{"compound": "Nb5GaSb2 (101) surface", "space_group": "I4/mcm", "method": "r²SCAN", "work function [eV]": 4.07}
{"compound": "LiHg3 (30-31) surface", "space_group": "P6_3/mmc", "method": "r²SCAN", "work function [eV]": 3.97}
{"compound": "La2UTc2 (021) surface", "space_group": "C2/c", "method": "r2SCAN+rVV10", "work function [eV]": 3.30}
{"compound": "Nb13In3 (111) surface", "space_group": "Fm-3", "method": "r²SCAN", "work function [eV]": 3.93}